WC [Fm-3m], no spin; DFT (r2SCAN); formation energy from the elements 0.3 eV/atom; vs experimental value: WC (hexagonal, P-6m2): formation enthalpy = -0.197 eV/atom (298 K, error above 10%)
Pb$_2$TiGeO$_6$ [Fm$\bar{3}$m, cubic], (211) face; DFT (r2SCAN); ionization energy 6.2 eV
Li$_3$Mg$_3$SbAs$_2$ [Imm2, orthorhombic]; r²SCAN+rVV10; V/N 21 A^3/atom
ordered Ta$_{0.5}$Nb$_{0.5}$Si$_2$ [F222, orthorhombic]; r²SCAN+rVV10; compression modulus 177 GPa
MnTa$_{35}$N$_{18}$ [Cm, monoclinic]; DFT (r2SCAN); formation energy from the elements -1.0 eV/atom
CaPdO2 [P4/mmm]; r²SCAN+rVV10; theoretical density 5.93 g/cm^3; E$_{compound}$ − E$_{competing}$ phases 168 meV per atom; crystal binding energy relative to isolated atoms 4.94 eV/atom; electronic DOS g(E$_F$) 0.40 per eV per atom
Hf4Zr2N5 [C2/m]; DFT (PBEsol); compression modulus 242 GPa
La2C [R-3m]; r²SCAN+rVV10; V/N 28 A^3/atom
Sr6Mg13Sb13 [P-3]; DFT (r2SCAN); theoretical density 4.09 g/cm^3; E$_{compound}$ − E$_{competing}$ phases 30 meV per atom; crystal binding energy relative to isolated atoms 2.95 eV/atom; electronic DOS g(E$_F$) 0.21 per eV per atom
CeZr$_2$N$_4$ [Pnma, orthorhombic]; DFT (r2SCAN); formation energy from the elements -1.7 eV/atom
LuNi [Pnma]; r²SCAN, from the Fermi surface; average unscreened plasma frequency 4.00 eV
RbAlW$_2$O$_8$ [P$\bar{3}$m1, trigonal]; DFT (r2SCAN); r2SCAN electronic dielectric constant 2.74